formula, case, method, result
Ti impurity in a Σ13 [001](510) symmetric tilt boundary of BCC Mo, "substitutional at Mo site, 3.95 solute atoms/nm²", r²SCAN, "shortest Ti-Mo distance 2.93 Å; shortest Ti-Ti distance 3.15 Å; Bader charge of the Ti solute 1.21 e; expansion normal to the boundary, relative to the clean one 0.08 Å"
one Ti adatom on free-standing 1L 1H-MoS2 with one substitutional Re (Re_Mo), at the first-order saddle point of the penetration path, r2SCAN+rVV10, shortest Ti-Mo distance 2.87 Å; deformation energy of the sheet 6.78 eV